Computed values

r²SCAN with HSE06 band edges predicts that Nb on Si's site in Si2CN4 (Aea2) (remark: less sure for a partly filled d or f shell; the carriers may be the host's own; a charge may not be stable; the host's gap may be too narrow; this method missed its lab check) has a (2-/-) thermodynamic transition level above the valence band edge of 4.94 eV and a (2-/-) thermodynamic transition level below the conduction band edge of 0.83 eV.
rev-vdW-DF2 gives the band of the antisymmetric C-H stretch of CH3 bonded to N (the lower in wavenumber of 2 such; one mode per cell) at the reacting site after the step SiMe3(NMe2) → SiMe3* + NMe2* on adsorbate-free hexagonal La2O3(0001) (1.2 nm² cell) (remark: the product may have lower forms) a mean bond length ⟨r⟩ of the stretching bonds of 1.111 Å.
HISS gives the N-vacancy pair (N_O–V_Ga) in monoclinic Ga2O3 (on the Ga site with 4 O neighbours at a mean 1.84 Å and the O site with 3 Ga neighbours at a mean 1.87 Å, net spin 0 μB at charge -2 and 1 μB at charge -3) (remark: one charge is never the lowest (negative U); a lower electronic state was found; the pair isn't bound at some charges; from an extrapolated curve; such values missed their lab check) a structural relaxation energy of the q = -3 state from the atomic positions of the q = -2 state of 4.94 eV.
r²SCAN on r²SCAN+rVV10 geometries predicts that a Cl atom (bonded to Al, and to Zr of the surface) of intact adsorbed AlCl3 on hydroxylated monoclinic ZrO2(-111), with 4.5 bridging OH per nm² (coverage 0.75 per nm²) (remark: a bond of the surface opens) has a ground-state Bader charge of Cl of -0.78 e, a QTAIM charge of Cl in the presence of the core hole, including the hole's charge of -0.02 e and a ΔN_Bader of the adsorbate (core-hole state minus ground state, overestimates charge transfer) of 0.18.
DD-RSH-CAM predicts that Al on Si's site in ZrSiO4 (I41/amd) (remark: the carriers may be the host's own; a charge may not be stable; this method missed its lab check) has a (0/+) thermodynamic transition level above the valence band edge of 1.40 eV and a (0/+) thermodynamic transition level below the conduction band edge of 6.60 eV.
r²SCAN+rVV10 predicts that the reaction Hf* + F* + Htfac(g) → Hf(tfac)* + HF(g) (tfac = trifluoroacetylacetonate) at a top Hf atom (originally bonded to 6 F; already out on the surface, 6.3 Å from its lattice site) on fluorinated m-HfO2(-111), F areal density 18.3 × 10¹⁴ cm⁻² (in a rebuilt form of the surface, 1.31 nm² cell) (remark: not checked against measurements; the surface has many rebuilt forms, and lower ones may exist; the surface is metastable, as it has a lower form) has a reaction energy of the ligand's uptake of -1.13 eV.
RPBE//rev-vdW-DF2 predicts that atomic H adsorbed on Mo(110) precovered with 1.7 PhMe per nm² (1.75 nm² cell) (remark: the same calculation in rev-vdW-DF2 missed its lab check on clean surfaces; the search may have missed a lower arrangement of the layer) has an energy of formation from H2(g) of -0.65 eV.
r²SCAN+rVV10 gives the etch step (*O)2(*S)SiF + H(g) → (*O)2SiHF + *S• (H• breaking the Si-S back bond, from the Si side; S in place of one of the site's O neighbours) on α-cristobalite SiO2(101) surface with 4.9 single silanols/nm² (1.63 nm² cell) a Si-H distance at the transition state (a bond that the reaction forms) of 1.54 Å and a scissile Si–S bond length in the transition structure of 2.58 Å.
PBEsol gives a single Au adatom on W(110) under 3% of biaxial compression (remark: not checked against measurements) a lowest-barrier direction's hop activation energy of 0.253 eV.
r2SCAN predicts that a Zn atom (bonded to 4 O; 3.00 Å from the defect) at interstitial H (charge -1; as H on metal; nearest metals Ga at 1.6 Å, Ga at 2.7 Å, Zn at 3.0 Å, Zn at 3.0 Å and Ga at 3.1 Å) in amorphous ternary oxide containing gallium and zinc in a mole ratio of 2 to 1 (remark: such values missed their lab check; a learned potential made the glass; usually not the lowest form at this charge) has a zinc-67 quadrupolar coupling C_Q of 13.1 MHz and a quadrupolar asymmetry parameter ηQ of 0.55.
r²SCAN+rVV10//rev-vdW-DF2 gives Al(C2H5)3 adsorbed on I-precovered (5.0 nm⁻²) Al-terminated Al3Ta(110) (1.4 nm² cell) (remark: the same calculation in rev-vdW-DF2 missed its lab check on clean surfaces; an adsorbed state may be short-lived) an adsorption energy E_ads (negative = bound) of -0.70 eV.
DD-r²SCAN gives the Zn-H pair (Zn_Al–H_i) in alpha-Al2O3 (R-3c) (net spin 0 μB at charge 0 and 1 μB at charge -1, in a metastable form at charge -1) (remark: one charge is never the lowest (negative U); such values missed their lab check) a vertical excitation energy from the defect level to the CBM, initial charge state -1 of 7.18 eV and a vertical emission energy for radiative capture of a hole by the defect in charge state -1 of 2.97 eV.